Computed values

| Compound | System | Method | Remark | Mean energy of the fourth-lowest majority-spin Hf d level in the conduction band (above the valence band edge) [eV] | Bottom of the fourth-lowest majority-spin Hf d level in the conduction band (above the valence band edge) [eV] | Top of the fourth-lowest majority-spin Hf d level in the conduction band (above the valence band edge) [eV] | Filling of the fourth-lowest majority-spin Hf d level in the conduction band [%] | Share on Hf of the fourth-lowest majority-spin Hf d level in the conduction band [%] |
|---|---|---|---|---|---|---|---|---|
| GaAs:Hf (F-43m, [Hf] = 1.4×10²¹ cm⁻³, 6.25% of the Ga sublattice) | periodic array of neutral dopants, at the undoped r2SCAN lattice, no spin-orbit coupling | HSE06 on r²SCAN geometries | not checked against measurements | 2.69 | 2.68 | 2.73 | 0.0 | 32 |